Calculated properties

| compound | space group | theory | number of electrons in occupied 5d states per Ir atom | mean energy of the filled iridium 5d states measured from the Fermi level [eV] | number of electrons in occupied 4s states per Ge atom | mean energy of the filled germanium 4s states measured from the Fermi level [eV] | number of electrons in occupied 4p states per Ge atom | mean energy of the filled germanium 4p states measured from the Fermi level [eV] |
|---|---|---|---|---|---|---|---|---|
| SrIr3Ge7 | R-3c | DFT (r2SCAN) | 8.1 | -2.99 | 1.5 | -8.49 | 2.7 | -3.89 |